DFT results

theta-Al2O3, V_Al defect, charge state +2, total spin 3/2, Al site with CN = 4 (avg. Al–O 1.77 Å), point group ≈ C1 | DD-PBE0 on HSE06 geometries (remark: a lower, rearranged state exists; the state is in doubt; the ground state is unsure) | net spin on all the Al atoms: -0.04 electrons | net spin on all the O atoms: 3.04 electrons
wurtzite AlN, O_i defect, net charge -1, electron spin 1/2, roughly Cs local symmetry | r2SCAN on HSE06 geometries (remark: this charge is never the stable one) | net spin on all the Al atoms: 0.03 electrons | net spin on all the N atoms: 0.73 electrons | net spin on all the O atoms: 0.24 electrons